Calculated properties

PBE run on zinc blende SiC finished: relative total energy (R3m phase taken as zero) = 0.57 meV per atom